Computed values

crystal & space group & case & functional & remark & result \\
\hline
SiGe & Amm2 & - & PET-MAD-S 1.6 (machine-learned potential) & - & lowest zone-center optical phonon frequency (negative if imaginary) 76.25 1/cm \\
monoclinic ordered In₀.₅Al₀.₂₅Ga₀.₂₅Se & C2 & - & PET-MAD-S 1.6 (machine-learned potential) & - & lowest zone-center optical phonon frequency (negative if imaginary) 24.72 1/cm \\
trigonal IrNiCu & P3m1 & in the CoNiCu lattice & DFT (r2SCAN) & - & lowest zone-center optical phonon frequency (negative if imaginary) 113.7 1/cm \\
orthorhombic ordered Mg₀.₂Hg₀.₈S₀.₂Te₀.₈ & Imm2 & -3% uniaxial deformation along [001] & MACE-MPA-0 (machine-learned potential) & - & lowest zone-center optical phonon frequency (negative if imaginary) 17.86 1/cm \\
RbBaSbCl6 & P312 & - & PET-OMAD-S+D3(BJ) (machine-learned potential) & doubtful: it relaxed to a cell whose proportions differ from the given one's by over 8% & lowest zone-center optical phonon frequency (negative if imaginary) -34.74 1/cm \\
tetragonal LaCoNiAs₂ & I-4m2 & -1% uniaxial deformation along [001] & DFT (PBEsol) & - & lowest zone-center optical phonon frequency (negative if imaginary) 23.54 1/cm \\
triclinic Mg₃Hf₄Zr₂ & P-1 & at 2 GPa & PET-MAD-S 1.6 (machine-learned potential) & - & lowest zone-center optical phonon frequency (negative if imaginary) 75.06 1/cm \\
tetragonal ordered Sn₀.₂Si₀.₈C & I-4m2 & - & PET-MAD-S 1.6+D3(BJ) (machine-learned potential) & - & lowest zone-center optical phonon frequency (negative if imaginary) 140.8 1/cm; mean κ_lat (T = 300 K) 165.9 W/(m K); κ_L perpendicular to c at 300 K 209.1 W/(m K); isotropic average of the lattice thermal conductivity tensor at 300 K in the absence of isotopic disorder 206.0 W/(m K) \\
trigonal HfSnSe₂Te₂ & P-3m1 & - & r2SCAN+D3(BJ) & - & lowest zone-center optical phonon frequency (negative if imaginary) 21.65 1/cm \\
rhombohedral InAl₆N₇ & R3m & +1% uniaxial deformation along [0001] & DFT (PBEsol) & - & lowest zone-center optical phonon frequency (negative if imaginary) 66.27 1/cm \\
MgSnF6 & P312 & - & DFT (PBEsol) & - & lowest zone-center optical phonon frequency (negative if imaginary) 123.6 1/cm; orientationally averaged electronic relative permittivity ε_r,∞ 2.217; static refractive index n(0) averaged over directions 1.489; refractive index difference n_e − n_o 0.009 \\
FrK2F3 & P-3m1 & - & hybrid DFT (HSE06) & - & lowest zone-center optical phonon frequency (negative if imaginary) 48.58 1/cm \\
rhombohedral strontium zirconate & R-3c & - & DFT (PBEsol) & - & lowest zone-center optical phonon frequency (negative if imaginary) -47.38 1/cm \\
tetragonal Rb₂KIrCl₆ & I4/m & - & PET-MAD-S 1.6 (machine-learned potential) & - & lowest zone-center optical phonon frequency (negative if imaginary) 24.84 1/cm \\
cubic Sn₃AuN & Pm-3m & - & hybrid DFT (HSE06) & - & lowest zone-center optical phonon frequency (negative if imaginary) -145.6 1/cm \\
tetragonal ordered KCsS₀.₅Se₀.₅ & P4mm & - & PET-OMat-S (machine-learned potential) & - & lowest zone-center optical phonon frequency (negative if imaginary) -48.34 1/cm \\
tetragonal CuGeP₂ & I-42d & - & MACE-MPA-0 (machine-learned potential) & - & lowest zone-center optical phonon frequency (negative if imaginary) 80.50 1/cm \\
monoclinic Zr₂PbGeS₆Se₂ & Cm & -0.5% isotropic strain within the (100) plane & rVV10 & - & lowest zone-center optical phonon frequency (negative if imaginary) 25.91 1/cm \\
rhombohedral AgCuF₆ & R-3 & - & hybrid DFT (HSE06) & - & lowest zone-center optical phonon frequency (negative if imaginary) 119.3 1/cm \\
hexagonal ordered Mo₂CSi₀.₅Ge₀.₅ & P-6m2 & - & PET-OMat-S (machine-learned potential) & - & lowest zone-center optical phonon frequency (negative if imaginary) 82.48 1/cm \\
monoclinic Cd₂HgSe₃ & Cc & - & MACE-MPA-0 (machine-learned potential) & - & lowest zone-center optical phonon frequency (negative if imaginary) 25.55 1/cm \\
LaYSc2Au4Ga4 & C2/m & - & PET-OMAD-S (machine-learned potential) & - & lowest zone-center optical phonon frequency (negative if imaginary) 26.31 1/cm \\
hexagonal dinickel germanide & P6₃/mmc & +2% isotropic strain within the (0001) plane & DFT (LDA) & - & lowest zone-center optical phonon frequency (negative if imaginary) 78.44 1/cm \\
Zr3NbSi4 & Pm & - & DFT (PBEsol) & - & lowest zone-center optical phonon frequency (negative if imaginary) 150.0 1/cm; electron-phonon coupling parameter 0.342; electron mean free path (EMFP) at 300 K 6.919 nm \\
β-strontium cyanamide & - & at 8 GPa & DFT (PBEsol) & - & lowest zone-center optical phonon frequency (negative if imaginary) 254.7 1/cm \\
Rb3BrI2 & P-3m1 & - & DFT (PBEsol) & - & lowest zone-center optical phonon frequency (negative if imaginary) 39.36 1/cm; orientationally averaged electronic relative permittivity ε_r,∞ 2.790; static refractive index n(0) averaged over directions 1.670; refractive index difference n_e − n_o -0.003 \\
tetragonal Hf₂SiPTe₂ & P-4m2 & - & rVV10 & - & lowest zone-center optical phonon frequency (negative if imaginary) 56.45 1/cm \\
trigonal NaTl₂GaF₆ & P-3m1 & - & PET-MAD-S 1.6 (machine-learned potential) & - & lowest zone-center optical phonon frequency (negative if imaginary) 39.06 1/cm \\
tetragonal Sr₂FeO₂F₂ & I4/mmm & - & PET-OMat-S (machine-learned potential) & - & lowest zone-center optical phonon frequency (negative if imaginary) 116.6 1/cm \\
tetragonal Mo₂RuAl & P4mm & - & PET-OMAD-S (machine-learned potential) & - & lowest zone-center optical phonon frequency (negative if imaginary) 97.02 1/cm \\
infinite-layer LaNiO₂ & - & -0.8% isotropic strain within the (001) plane & hybrid DFT (HSE06) & doubtful & lowest zone-center optical phonon frequency (negative if imaginary) -143.2 1/cm \\
triclinic In₂Si₂S₃O₃ & P1 & -1% uniaxial deformation along [001] & DFT (PBEsol) & - & lowest zone-center optical phonon frequency (negative if imaginary) 58.25 1/cm \\